Computed values

AlSb2O6 (P42/mnm, No. 136) by r2SCAN → lowest principal plasma energy 2.71 eV, intermediate-to-maximum principal plasma frequency ratio 0.96, solar-weighted absorptance of a planar surface 73 %, luminous transmittance in daylight (10 nm film) 97 %, plasmonic quality factor −ε_1/ε_2 at 633 nm 0.00, spectral reflectance at 633 nm 2 %
Sr2YO3 (Immm) by r2SCAN+rVV10 → lowest principal plasma energy 4.01 eV, intermediate-to-maximum principal plasma frequency ratio 0.99, solar-weighted absorptance of a planar surface 34 %, luminous transmittance in daylight (10 nm film) 94 %, plasmonic quality factor −ε_1/ε_2 at 633 nm 3.25, spectral reflectance at 633 nm 77 %
Ti4ON3 (Pm-3m, No. 221) by r2SCAN → lowest principal plasma energy 7.65 eV, intermediate-to-maximum principal plasma frequency ratio 1, solar-weighted absorptance of a planar surface 18 %, luminous transmittance in daylight (200 nm film) 0.00 %, plasmonic quality factor −ε_1/ε_2 at 555 nm 2.69, spectral reflectance at 555 nm 81 %
Ti5HfN6 (C2/m, No. 12) by r2SCAN → lowest principal plasma energy 6.26 eV, intermediate-to-maximum principal plasma frequency ratio 0.97, solar-weighted absorptance of a planar surface 23 %, luminous transmittance in daylight (10 nm film) 71 %, plasmonic quality factor −ε_1/ε_2 at 633 nm 3.96, spectral reflectance at 633 nm 87 %
CoFe3Pa2 (Cmcm, No. 63), wavelength: 633, thickness: 10 by r2SCAN → lowest principal plasma energy 1.60 eV, intermediate-to-maximum principal plasma frequency ratio 0.83, spectral reflectance at 633 nm 62 %, plasmonic quality factor −ε_1/ε_2 at 633 nm 0.00, L* 83, redness (a*) -1
Hf5Mg3N8 (R-3m, No. 166) by r2SCAN → lowest principal plasma energy 4.70 eV, intermediate-to-maximum principal plasma frequency ratio 1, solar-weighted absorptance of a planar surface 52 %, luminous transmittance in daylight (200 nm film) 35 %, plasmonic quality factor −ε_1/ε_2 at 555 nm 0.00, spectral reflectance at 555 nm 4 %
Cs7B12H12 (Pm-3, No. 200), wavelength: 555, thickness: 200 by r2SCAN → lowest principal plasma energy 1.35 eV, intermediate-to-maximum principal plasma frequency ratio 1, optical transmission window width above the lowest-energy plasmon 5.21 eV, spectral reflectance at 555 nm 3 %, plasmonic quality factor −ε_1/ε_2 at 555 nm 0.00, L* 23
Cu2Si2As3P (Pmn21, No. 31), wavelength: 633, thickness: 10 by r2SCAN → lowest principal plasma energy 2.76 eV, intermediate-to-maximum principal plasma frequency ratio 0.68, spectral reflectance at 633 nm 29 %, plasmonic quality factor −ε_1/ε_2 at 633 nm 0.00, L* 62, redness (a*) 0.00
Al4Ir (C2/m, No. 12), wavelength: 633, thickness: 10 by r2SCAN → lowest principal plasma energy 3.58 eV, intermediate-to-maximum principal plasma frequency ratio 0.69, spectral reflectance at 633 nm 49 %, plasmonic quality factor −ε_1/ε_2 at 633 nm 0.00, L* 75, redness (a*) 2
InGaVO4 (R3m) by r2SCAN → lowest principal plasma energy 1.28 eV, intermediate-to-maximum principal plasma frequency ratio 1, solar-weighted absorptance of a planar surface 67 %, luminous transmittance in daylight (10 nm film) 83 %, plasmonic quality factor −ε_1/ε_2 at 633 nm 0.28, spectral reflectance at 633 nm 34 %
Sr4TaO6 (I4/mcm) by r2SCAN → lowest principal plasma energy 0.10 eV, intermediate-to-maximum principal plasma frequency ratio 1, solar-weighted absorptance of a planar surface 66 %, luminous transmittance in daylight (10 nm film) 96 %, plasmonic quality factor −ε_1/ε_2 at 633 nm 0.00, spectral reflectance at 633 nm 1 %
TbNdCa3Te3Se2 (R3m, No. 160), wavelength: 633, thickness: 10 by r2SCAN → lowest principal plasma energy 1.09 eV, intermediate-to-maximum principal plasma frequency ratio 1, optical transmission window width above the lowest-energy plasmon 0.00 eV, spectral reflectance at 633 nm 14 %, plasmonic quality factor −ε_1/ε_2 at 633 nm 0.00, L* 39
AgRhMg2 (Fm-3m, No. 225), wavelength: 633, thickness: 10 by PBEsol → lowest principal plasma energy 6.57 eV, intermediate-to-maximum principal plasma frequency ratio 1, spectral reflectance at 633 nm 65 %, plasmonic quality factor −ε_1/ε_2 at 633 nm 0.88, L* 79, redness (a*) 8
Cr3Na5O6 (R-3m, No. 166), wavelength: 633, thickness: 10 by r2SCAN → lowest principal plasma energy 0.00 eV, intermediate-to-maximum principal plasma frequency ratio 0.99, optical transmission window width above the lowest-energy plasmon 1.23 eV, spectral reflectance at 633 nm 18 %, plasmonic quality factor −ε_1/ε_2 at 633 nm 0.00, L* 33
La2SrBaO4 (P4/mmm, No. 123) by r2SCAN → lowest principal plasma energy 4.56 eV, intermediate-to-maximum principal plasma frequency ratio 1, solar-weighted absorptance of a planar surface 39 %, luminous transmittance in daylight (10 nm film) 85 %, plasmonic quality factor −ε_1/ε_2 at 633 nm 1.81, spectral reflectance at 633 nm 61 %
Tb2PS (R-3m) by r2SCAN → lowest principal plasma energy 5.01 eV, intermediate-to-maximum principal plasma frequency ratio 1, solar-weighted absorptance of a planar surface 47 %, luminous transmittance in daylight (200 nm film) 15 %, plasmonic quality factor −ε_1/ε_2 at 555 nm 0.00, spectral reflectance at 555 nm 14 %
K7GaAs2 (Immm), wavelength: 555, thickness: 200 by r2SCAN → lowest principal plasma energy 0.98 eV, intermediate-to-maximum principal plasma frequency ratio 0.41, optical transmission window width above the lowest-energy plasmon 0.00 eV, spectral reflectance at 555 nm 9 %, plasmonic quality factor −ε_1/ε_2 at 555 nm 0.00, L* 38
Ta3Sr2NaO9 (P-3c1, No. 165) by r2SCAN → lowest principal plasma energy 3.84 eV, intermediate-to-maximum principal plasma frequency ratio 1, solar-weighted absorptance of a planar surface 39 %, luminous transmittance in daylight (10 nm film) 97 %, plasmonic quality factor −ε_1/ε_2 at 633 nm 3.05, spectral reflectance at 633 nm 73 %
GaNi2Sc7 (P42/nmc, No. 137), wavelength: 633, thickness: 10 by r2SCAN → lowest principal plasma energy 0.59 eV, intermediate-to-maximum principal plasma frequency ratio 1, spectral reflectance at 633 nm 55 %, plasmonic quality factor −ε_1/ε_2 at 633 nm 0.07, L* 78, redness (a*) -1
Si12C13P (I-4, No. 82) by r2SCAN → lowest principal plasma energy 3.29 eV, intermediate-to-maximum principal plasma frequency ratio 0.96, solar-weighted absorptance of a planar surface 70 %, luminous transmittance in daylight (10 nm film) 92 %, plasmonic quality factor −ε_1/ε_2 at 633 nm 0.00, spectral reflectance at 633 nm 11 %
Bi6Ba5O18 (P321, No. 150) by r2SCAN → lowest principal plasma energy 3.58 eV, intermediate-to-maximum principal plasma frequency ratio 0.98, solar-weighted absorptance of a planar surface 56 %, luminous transmittance in daylight (10 nm film) 86 %, plasmonic quality factor −ε_1/ε_2 at 633 nm 0.00, spectral reflectance at 633 nm 4 %
La2ZnO2 (I4/mmm) by r2SCAN → lowest principal plasma energy 1.61 eV, intermediate-to-maximum principal plasma frequency ratio 1, solar-weighted absorptance of a planar surface 60 %, luminous transmittance in daylight (10 nm film) 71 %, plasmonic quality factor −ε_1/ε_2 at 633 nm 0.00, spectral reflectance at 633 nm 21 %
Li5SiSb4 (P4/m) by r2SCAN → lowest principal plasma energy 4.47 eV, intermediate-to-maximum principal plasma frequency ratio 1
Si13C12N (R3) by r2SCAN → lowest principal plasma energy 2.74 eV, intermediate-to-maximum principal plasma frequency ratio 0.81, solar-weighted absorptance of a planar surface 69 %, luminous transmittance in daylight (10 nm film) 95 %, plasmonic quality factor −ε_1/ε_2 at 633 nm 0.00, spectral reflectance at 633 nm 10 %
tetragonal WSi2 by r2SCAN → lowest principal plasma energy 2.62 eV, intermediate-to-maximum principal plasma frequency ratio 0.89, solar-weighted absorptance of a planar surface 57 %, luminous transmittance in daylight (10 nm film) 26 %, plasmonic quality factor −ε_1/ε_2 at 633 nm 0.00, spectral reflectance at 633 nm 44 %
Zr12AlScN16 (P4/mmm, No. 123) by r2SCAN → lowest principal plasma energy 4.98 eV, intermediate-to-maximum principal plasma frequency ratio 1, solar-weighted absorptance of a planar surface 45 %, luminous transmittance in daylight (200 nm film) 4 %, plasmonic quality factor −ε_1/ε_2 at 555 nm 0.00, spectral reflectance at 555 nm 13 %
WNbS4 (P-6m2, No. 187) by r2SCAN → lowest principal plasma energy 1.09 eV, intermediate-to-maximum principal plasma frequency ratio 1, solar-weighted absorptance of a planar surface 69 %, luminous transmittance in daylight (10 nm film) 55 %, plasmonic quality factor −ε_1/ε_2 at 633 nm 0.00, spectral reflectance at 633 nm 31 %
Ga2KF6 (Fm-3m, No. 225) by r2SCAN → lowest principal plasma energy 3.62 eV, intermediate-to-maximum principal plasma frequency ratio 1, solar-weighted absorptance of a planar surface 27 %, luminous transmittance in daylight (10 nm film) 98 %, plasmonic quality factor −ε_1/ε_2 at 633 nm 7.10, spectral reflectance at 633 nm 87 %
GaZnCuAgSe4 (I-4, No. 82) by r2SCAN+rVV10 → lowest principal plasma energy 2.20 eV, intermediate-to-maximum principal plasma frequency ratio 1, solar-weighted absorptance of a planar surface 72 %, luminous transmittance in daylight (10 nm film) 84 %, plasmonic quality factor −ε_1/ε_2 at 1064 nm 0.41, spectral reflectance at 1064 nm 42 %
ZrScN2 (P63/mmc, No. 194) by r2SCAN+rVV10 → lowest principal plasma energy 2.62 eV, intermediate-to-maximum principal plasma frequency ratio 0.86, solar-weighted absorptance of a planar surface 62 %, luminous transmittance in daylight (10 nm film) 57 %, plasmonic quality factor −ε_1/ε_2 at 633 nm 0.00, spectral reflectance at 633 nm 27 %
Nd3SrTe4 (Pm-3m, No. 221) by r2SCAN → lowest principal plasma energy 4.79 eV, intermediate-to-maximum principal plasma frequency ratio 1, solar-weighted absorptance of a planar surface 51 %, luminous transmittance in daylight (10 nm film) 88 %, plasmonic quality factor −ε_1/ε_2 at 633 nm 0.00, spectral reflectance at 633 nm 17 %
TiScN2 (R-3m, No. 166) by r2SCAN+rVV10 → lowest principal plasma energy 5.66 eV, intermediate-to-maximum principal plasma frequency ratio 1, solar-weighted absorptance of a planar surface 45 %, luminous transmittance in daylight (10 nm film) 70 %, plasmonic quality factor −ε_1/ε_2 at 633 nm 0.15, spectral reflectance at 633 nm 26 %